Calculated properties

formula & case & method & remark & binding energy E_b of the zinc 2p3/2 level with respect to the vacuum level of the surface without adsorbates (calibrated to one measured line) [eV] \\
\hline
hydroxylated wz-ZnO(0001) (5.6 μ-OH nm⁻²) & surface Zn atom (bonded to 4 O; 1.3 Å below the adsorbate-free surface's top heavy atom; Zn-O 1.97 to 2.08 Å; one of 2 alike) beside reacted SiH4 (split into SiH3 (on O) and H (on Zn)), coverage 0.92 per nm² & PBEsol ΔSCF on r2SCAN+rVV10 geometries & its lab check passed, but had no case like this; the slab has an unscreened polarization field; the slab's own field lowers the top's lines by roughly 0.2 eV against the substrate's; its calibration, in a metal, may not carry over; other products may be lower & 1024.62 \\